Computed values

splitting of the Ge-Ge bond by HF under aqueous conditions in the GeH2(GeH3)-GeH3 cluster representing germanium, 6 further explicit waters, etchant at 1 mol/L, direct path with no adduct | PBE0-D3(BJ)/SMD//B3LYP-D4 (remark: this method missed its lab check; the change with temperature is unreliable; ωB97M-V's barriers for Ge and SiGe are far above those from measured etch rates) | log10 of the Eyring rate per bond in s⁻¹ (80 °C, 1 mol/L of etchant) -12.6
reaction of the HF2⁻ anion with SiH2(OH)–SnH3 (model compound for SiGeSn) that cleaves the Si–Sn linkage in water, 3 further explicit waters, etchant at 1 mol/L, associative path | ωB97M-V/C-PCM//B3LYP-D4 (remark: this method missed its lab check; the change with temperature is unreliable; rough, as its top isn't a saddle) | log10 of the Eyring rate per bond in s⁻¹ (80 °C, 1 mol/L of etchant) 5.4
aqueous cleavage of the Si-As bond of SiF3-AsH2 (a cluster model of arsenic-doped silicon) by HF, 3 further explicit waters, etchant at 1 mol/L, associative path | PBE0-D3(BJ)/SMD//B3LYP-D4 (remark: this method missed its lab check; the change with temperature is unreliable) | log10 of the Eyring rate per bond in s⁻¹ (80 °C, 1 mol/L of etchant) 4.0
reaction of the HF2⁻ anion with GaF2(H2O)–NHGa(OH)2(H2O) (model compound for GaN) that cleaves the Ga–N linkage in water, 3 further explicit waters, etchant at 1 mol/L, a path on which the metal first binds the new group | ωB97M-V/C-PCM//B3LYP-D4 (remark: this method missed its lab check; the change with temperature is unreliable; rough, as its top isn't a saddle; the metal has fewer neighbors than in many solids, so may react far more easily than its film; the metal may hold too few waters; ωB97M-V's barriers on metals are below measured ones; forms with a further bridge, which can be much lower, were left out) | log10 of the Eyring rate per bond in s⁻¹ (80 °C, 1 mol/L of etchant) 6.5